First-principles data

crystal	space group	system	theory	remark	result
model 3 of the SiO2/Si(001) interface	-	O atom (bonded to 2 Si at 1.65 Å with an angle of 129°; 2.7 Å from the defect's centre; 1.0 Å into the Si from the interface) at a Si dangling bond (backed by three Si, a centre of the Pb family) with added OH (charge 0; 0.3 Å into the Si from the interface) in a stack	PBEsol ΔSCF on HSE06 geometries	atoms' shifts narrowly missed their lab check; one small model of the interface; includes a wider rearrangement of the stack; atoms move off their sites; includes this model's interface dipole	EB − ⟨EB⟩ for O 1s (average taken inside the amorphous SiO2 without the defect) -1.13 eV; O 1s initial-state shift with respect to the average binding energy in the interior of the amorphous SiO2 without the defect 0.26 eV; final-state contribution to the O 1s core-level shift relative to the mean line inside defect-free amorphous SiO2 -1.39 eV
the reaction SiI3* → SiI2* + I* on Mo(321)	-	-	harmonic transition-state theory on RPBE//rev-vdW-DF2	a reactant or product has no intact minimum; further bonds break past the saddle	log10 kf(200 °C) in s⁻¹ 11.9; log10 kf(300 °C) in s⁻¹ 11.9; log10 kf(400 °C) in s⁻¹ 12.0
N2O adsorbed on α-cristobalite SiO2(101) with 4.9 Si-CH3 per nm²	-	coverage 0.61 per nm², reacted: CH3N2O (with CH3 from the surface, on Si)	ωB97M-V//r²SCAN+rVV10	not checked against measurements; other products may be lower	reactive adsorption energy E_ads vs. gas-phase adsorbate (more negative = stronger binding) -0.67 eV
β-Ga2O3 (space group C2/m) doped with 9.5×10²⁰ cm⁻³ Sn substituting for 2.5% of the Ga	-	uncharged dopants in a regular array, each next to 6 oxygen atoms, r2SCAN lattice as before doping, SOC ignored	LAK on r²SCAN geometries	not checked against measurements	Fermi level position above the conduction band edge of the undoped host in the rigid-band approximation (RBA) at the same electron count 1.024 eV; rigid-band DOS at EF of the host at the same n-type carrier concentration 1.7e+21 per eV per cm³
clean Ru(0001)	-	(ethylcyclopentadienyl)(pyrrolyl)ruthenium adsorbed on a full inhibitor layer of acetic acid (bound by AcOH → C2H3O2* + ½ H2; 7.6 per nm²), supercell area of 1.57 nm²	r²SCAN+rVV10	not checked against measurements	adsorption energy for molecular (undissociated) adsorption, negative if favourable -0.55 eV
amorphous In-Ga-Zn oxide (In:Ga:Zn = 3:2:1)	-	In atom (neighbours O at 2.11, 2.12, 2.12 and 2.18 Å; nearest metal In at 3.17 Å; 3.79 Å from the defect) at an O vacancy holding one H (charge 0; as H on metal; the missing O was bonded to 1 In, 1 Ga and 1 Zn; nearest metals Zn at 1.9 Å, Ga at 1.9 Å, In at 2.2 Å, Ga at 3.3 Å and Ga at 3.8 Å)	HSE06 on r²SCAN geometries	not checked against measurements; a learned potential made the glass; this method's Ga and In couplings were 30 to 70% too small in two measured radicals; the isotropic part lacks core polarization; this form is never the stable one in HSE06	isotropic part of the ¹¹⁵In hyperfine tensor 1895 MHz; smallest-magnitude principal value of the ¹¹⁵In hyperfine tensor 1838 MHz; middle eigenvalue of the In-115 hyperfine matrix (ordered by magnitude) 1841 MHz; principal value of A(¹¹⁵In) with the largest magnitude 2005 MHz
a single Rh adatom on diamond(111), with one H on each top C atom	-	-	transition-state theory on r²SCAN+rVV10	this method missed its lab check on barriers; it has partly or wholly broken a bond of the surface; the prefactor is assumed, and may be tenfold off	single-path hopping rate in the most favorable direction at 25 °C 6.6e-10 s⁻¹; single-path hopping rate in the most favorable direction at 100 °C 2.2e-05 s⁻¹; single-path hopping rate in the most favorable direction at 250 °C 3.3 s⁻¹; single-path hopping rate in the most favorable direction at 400 °C 2600 s⁻¹
amorphous In-Ga-Zn-O (In:Ga:Zn = 1:1:2)	-	O atom (bonded to 1 In, 1 Ga and 2 Zn at 1.87 to 2.25 Å), sample 6, generated by quenching, no defect introduced	HSE06 on r²SCAN geometries	such values missed their lab check; a learned potential made the glass	C_Q (e²qQ/h) of ¹⁷O -2.94 MHz
LaAl2Ge2	P-3m1	r²SCAN geometry	HSE06 + Boltzmann transport with a constant mean free path	the same calculation in r2SCAN missed its lab check; so anisotropic that a polycrystal's value can lie far from the mean	initial slope dρ_H/dB of the ordinary Hall resistivity for B ∥ a at 295 K (negative if electron-like) -7.24 ×10⁻¹⁰ m³/C; ordinary Hall coefficient R0 in the low-field limit (T = 295 K, H ∥ c, negative for electrons) -2.26 ×10⁻¹⁰ m³/C; ordinary RH at 295 K (low-field limit, directional average, negative if electron-like) -5.58 ×10⁻¹⁰ m³/C
clean W(110)	-	reaction Hf(NMe2)4 → C8H23HfN4* + H* (by C-H scission; Hf(NMe2)4 = tetrakis(dimethylamido)hafnium) at a full inhibitor layer of acetylacetone (enol) (bound by Hacac → C5H7O2* + ½ H2; 2.7 per nm²), supercell area of 1.48 nm²	r²SCAN+rVV10	an unconfirmed saddle	reacting C···H separation at the transition state 1.71 Å; reacting H···W separation at the transition state 1.92 Å; reacting C···W separation at the transition state 2.99 Å
monoclinic hafnia	-	vacancy–titanium complex (VO–TiHf), charge -1, spin 1/2, on the O site with 3 Hf at a mean 2.08 Å, about C1 symmetry, nucleus: Hf with 6 O at 2.03 to 2.27 Å, 3.31 Å from the atom with the most spin	DFT-HSE06	hardly checked against measurements for such a metal; the isotropic part lacks core polarization	isotropic hyperfine coupling constant of ¹⁷⁷Hf -37.3 MHz; ¹⁷⁷Hf anisotropic hyperfine parameter b (A∥ = a + 2b) -1.77 MHz
H-covered In0.5Ga0.5P(001)-2×2	-	band of the scissor of PH2 bonded to P (one mode per cell) at the reacting site after the step PH3(g) + H* → PH2* + H2(g) (at a surface P atom; with one H on each dimer), simulation cell of 1.3 nm²	DFT-PBEsol	not checked against measurements; the product may have lower forms	IR intensity per cell from the dynamic dipole normal to the surface 5.1 km/mol
N-vacancy defect near the interface between SiO2 and GaN(1-100)	-	GaN side of interface 2, depth 1.8 Å, 4 Ga first neighbours	DFT-r2SCAN	one site in one model; one charge is only metastable; the same calculation in HSE06 missed its lab check	defect transition level (0/-1) above EV of GaN 2.56 eV
gaseous Nb(NtBu)	-	name: (tert-butylimido)niobium	ωB97M-V//ωB97X-D3(BJ)	the doublet is spin-contaminated, so the true gap may differ much	doublet-state electronic energy with respect to the quartet state 0.20 eV
zincblende zinc(II) selenide	F-43m	arsenic interstitial defect (As(i)), chemical potentials referenced to the elemental phases	DFT-HSE06	a lower state may be missing; the guest may have taken a host atom's site; not checked against measurements	E_f(q = +3, EF = E_VBM) 1.74 eV
amorphous In-Ga-Zn-O (In:Ga:Zn = 1:4:1)	-	O atom (bonded to 1 In and 2 Ga; 3.42 Å from the defect) at an O vacancy (charge +2; the missing O was bonded to 1 In and 2 Ga; nearest metals Ga at 2.4 Å, In at 2.5 Å, Ga at 2.9 Å, Ga at 2.9 Å and Ga at 3.3 Å)	DFT-r2SCAN	not checked against measurements; a learned potential made the glass; without the cell's charged background, about 0.2 eV higher per unit of positive charge; with the core hole its sign may differ	initial-state O 1s binding energy relative to the average for oxygen in the defect-free film 0.19 eV; initial-state chemical shift of the O 1s XPS binding energy from the same atom's defect-free value 0.47 eV
anatase TiO2 with 2 Y for Ti and 1 O vacancy in 24 formula units	-	lowest arrangement found, stress-free	r²SCAN+rVV10	this method missed its lab check; the rutile cell can't hold a distortion that may lower it; these methods wrongly put other TiO2 phases below rutile	energy difference ΔE relative to the rutile structure -11.7 meV per formula unit
the reactant complex of the gas-phase oxidative addition Rh(MeCp) + H2O → RhH(MeCp)(OH)	-	triplet	ωB97X-D3(BJ)	-	entropy relative to the separated reactants at 298 K and 1 bar -117.0 J/(mol K); Hirshfeld charge of the first reactant fragment -0.17 e; sum of atomic spin populations over the first reactant 1.96
indium zinc oxide (amorphous, 1 In per 1 Zn)	-	O atom (neighbours Zn at 2.07 Å (which has 5 O), Zn at 2.09 Å (4 O), In at 2.12 Å (6 O), In at 2.18 Å (6 O)), non-defective cell, melt-quench realization 4, spectrum broadened by 1 eV, photon energies calibrated using the experimental ZnO peak	LAK with a full core hole on r²SCAN geometries	not checked against measurements; a learned potential made the glass	oxygen K-edge photoabsorption cross section at peak 1 of 4 0.99 Mb; absolute height of the 2nd of 4 peaks in the oxygen K-edge absorption spectrum 0.96 Mb; absolute height of the 3rd of 4 oxygen K-edge absorption peaks 0.58 Mb; O K-edge XAS intensity at the top of peak 4 of 4 (as a cross section) 0.52 Mb
amorphous Si3N4 with 4.3 NH2 and 4.3 NH per nm²	-	WF6 adsorbed on a full inhibitor layer of acetic acid (bound by AcOH + NH2* → C2H3O2* + NH3; 4.3 per nm²), less one molecule per cell,, 1.16 nm² cell	rev-vdW-DF2//r²SCAN+rVV10	not checked against measurements; one patch of a glass that a learned potential made; the slab has a lower form	adsorption energy for molecular (undissociated) adsorption, negative if favourable -0.48 eV
P on S's site beside a vacancy of S in the same plane in free-standing monolayer 2H-WS2	-	-	rev-vdW-DF2	a lower bound, as the guest's own compounds aren't counted; not checked against measurements	E_f (q = 0), W-rich, μ_P from black P 2.41 eV; E_f (q = 0), S-rich, μ_P from black P 4.90 eV
gaseous Al(CH3CH2CH2CH2)(CH3)2	-	10 Pa in 100 Pa of N2	unimolecular rate theory on ωB97M-V//PBE0-D3(BJ)	this method missed its lab check on main-group rates	log10 k_uni (k_uni in s⁻¹, summed over all one-step decomposition channels) at 100 °C -4.3; log10 k_uni (k_uni in s⁻¹, summed over all one-step decomposition channels) at 200 °C -0.6; log10 k_uni (k_uni in s⁻¹, summed over all one-step decomposition channels) at 300 °C 1.9; log10 k_uni (k_uni in s⁻¹, summed over all one-step decomposition channels) at 400 °C 3.6; temperature for a total one-step unimolecular decomposition rate of 0.01 s⁻¹ 155 °C
aqueous conversion of [Ca(C2H6O7P2)(H2O)5] (capped trigonal prismatic, singlet, ligand bound by 2 phosphoryl O, protonated at alcohol O and phosphoryl O ×2) to [Ca(C2H6O7P2)(H2O)6] (dodecahedral, singlet, ligand bound by 2 phosphoryl O, protonated at alcohol O and phosphoryl O ×2)	-	balanced by liquid water; ligand, in any protonation state: 1-hydroxyethane-1,1-diphosphonate	r²SCAN-D4/SMD//B3LYP-D4 with no outer waters	not checked against measurements	standard-state Gibbs free energy change (25 °C) 3.7 kJ mol⁻¹
reaction Co(iPr-amd)2* + O* → Co(CH3CH(CH2)NC(CH3)NCH(CH3)CH3)(iPr-amd)* + OH* on Co(0001)	-	iPr-amd: N,N'-diisopropylacetamidinate	optB88-vdW//rev-vdW-DF2	this method puts whole depositions too far uphill	energy change of the surface reaction, each species adsorbed on its own -0.07 eV